DFT results

In experiments on CuGaS2 (I-42d), the band gap is 2.53 eV (chalcopyrite, 298 K, direct). PBE predicts that chalcopyrite CuGaS2 in I-42d has a calculated bandgap of 0.65 eV.
PBE gives BaCo2Bi2O in P4/mmm a calculated bandgap of 0.00 eV.
PBEsol predicts that GaPN2O in Cm has a calculated bandgap of 3.80 eV.
HSE06 gives LiAlS2 in P3m1 a calculated bandgap of 2.66 eV.
HSE06+D3(BJ) gives CsAuCuBr3 in Ama2 a calculated bandgap of 2.27 eV.
PBE predicts that LiAg7 in Fm-3m (applied [001]–[110] shear of +4.5%) has a calculated bandgap of 0.00 eV.
PBEsol gives NaBS2 in P2_1/c ((001) in-plane biaxial strain of +2.25%) a calculated bandgap of 2.07 eV.
PBE+D3(BJ) gives Cd2AsCl in P3m1 a calculated bandgap of 0.00 eV.